DFT results

Task: estimate the r2SCAN ΔSCF result for N(Se)–N(Se) in 2H-WSe2 (2H polytype, at the measured lattice, charge 0, atom: Se with 3 W at 2.54 to 2.58 Å and 2 N at 3.21 to 3.22 Å, 3.2 Å from the defect) (remark: such values missed their lab check, which had only other elements).
Answer: core-level Se 3d binding-energy shift (relative to the perfect crystal) -0.24 eV, initial-state part of the Se 3d shift (relative to the perfect crystal) -0.19 eV and final-state (screening) part of the Se 3d shift (relative to the perfect crystal) -0.05 eV

Q: What does r2SCAN ΔSCF give for S on Si's site next to Se on Si's site in diamond cubic Si in Fd-3m (charge 0, atom: Se with 3 Si at 2.41 to 2.42 Å, part of the defect) (remark: such values missed their lab check, which had only other elements; one k-point can split like atoms by about 0.3 eV; less sure, as charge may have moved towards the hole)?
A: The core-level Se 3d binding-energy shift (relative to Se on Si's site at charge 0) is -0.50 eV and the final-state (screening) part of the Se 3d shift (relative to Se on Si's site at charge 0) is 0.11 eV.